Simulation summary

| Formula | System | Theory | Remark | Arrhenius activation energy of the reaction from the adsorbed state at 250 °C [eV] | Common logarithm of the forward reaction rate coefficient (per second, from the adsorbed state) at 250 °C | log10(k_−1/s⁻¹) for the reverse step at 250 °C | log10 of the reactive uptake coefficient at 250 °C |
|---|---|---|---|---|---|---|---|
| amorphous HfO2 with 6.7 F per nm² | reaction F* + HfCp(NMe2)3 → NMe2* + Hf(C5H5)F(NMe2)2 (HfCp(NMe2)3 = (cyclopentadienyl)tris(dimethylamido)hafnium), 1.19 nm² cell, gas at 10 Pa | transition-state theory on optB88-vdW//r2SCAN+rVV10 | r2SCAN+rVV10 missed its lab check on sticking probabilities; one patch of a glass that a learned potential made; the saddle may be that of another motion; the slab has a lower form | 0.84 | 7.0 | 8.4 | 0.0 |